First-principles data

Ga3 Sn1 Sr2 Zn4 in P-4m2, No. 115, biaxially strained by +1.2% in the (110) plane / optPBE-vdW / density of states within about 0.2 eV of the Fermi energy: 0.358 states/eV per atom
antimony(III) sulfide (Sb2S3) in P21/m, No. 11 / rev-vdW-DF2 / onset of the high-absorption region (α ≥ 10/μm): 1.408 eV / R(589 nm): 51.30 % / refractive index at 589 nm: 4.901 / k at 589 nm: 2.331 / refractive index at 193 nm: 1.141 / k at 193 nm: 1.809; vs experimental value: Sb2S3 (Pnma): refractive index 3.308 (at 1550 nm, crystalline state, ellipsometry)
Al1 Ir1 Rh1 Zn1 in P4222, No. 93 / DFT (PBEsol) / formation energy: -0.7 eV/atom
Cu1 In2 Ni3 in P3m1, No. 156 / HSE06 hybrid DFT (remark: doubtful: it includes the strain energy of another functional's geometry) / formation energy: 0.3 eV/atom